Calculated properties

Mg₂TeO₅ (space group C2/c, monoclinic); r2SCAN; volumetric mass density 4.80 g/cm3; E_compound − E_competing phases 10 meV/atom; cohesive energy E_c 4.60 eV atom⁻¹
C15 Mg₂Th(1 0 0) surface; r2SCAN; work function φ 3.39 eV
molybdenum cobalt phosphide MoCoP (space group Pnma, orthorhombic); r2SCAN; energy released in the reaction with solid sulfur 1.19 eV per S atom; weight gain in the first step of sulfur uptake 17.2 %
In₂Ag₂Te₃S (space group C2, monoclinic); r2SCAN; net magnetization 0.00 μB per atom
strontium yttrium scandium telluride SrYScTe₄ (space group Pnma, orthorhombic); r2SCAN+rVV10; net magnetization 0.00 μB per atom
ordered Ba₀.₇₅Ca₀.₂₅O (space group Amm2, orthorhombic); diffusion Monte Carlo on cohesion (with LDA's fixed nodes, against r2SCAN); DMC correction to E_coh -0.16 eV atom⁻¹
NaV2O5 (space group Pmmn); r2SCAN; maximum magnetic moment on an individual atom 0.36 Bohr magnetons; magnetization 0.00 T; energetic preference for ferromagnetism over the lowest-lying alternative ordering -12 meV per magnetic atom
arsenopyrite-type RuSbTe (space group P2₁/c, monoclinic); r2SCAN; volumetric mass density 8.70 g/cm3; E_compound − E_competing phases 16 meV/atom; cohesive energy E_c 4.06 eV atom⁻¹ [experiment: density = 8.87 g/cm³ (arsenopyrite type, 298 K, X-ray density)]